Computed values

* ordered Ta0.5Nb0.5W in C2/m, C2/m-ordered, unlike-pair fraction 67%: WC (remark: doubtful: it includes the strain energy of another functional's geometry) total energy minus that of the C2/m configuration in which 44% of pairs are unlike 1.306 meV/atom
* InSc2N3 in C2/m, C2/m-ordered, unlike-pair fraction 39%: GGA-PBEsol total energy minus that of the C2/m configuration in which 44% of pairs are unlike -0.288 meV/atom
* Sc2AlN3 in C2/m, C2/m order with 39% unlike pairs: SCAN (remark: doubtful: it includes the strain energy of another functional's geometry) total energy minus that of the C2/m configuration in which 44% of pairs are unlike 3.932 meV/atom
* Ta2WTi in C2/c: GGA-PBE (remark: doubtful: it includes the strain energy of another functional's geometry) total energy minus that of the C2/m configuration in which 44% of pairs are unlike -0.532 meV/atom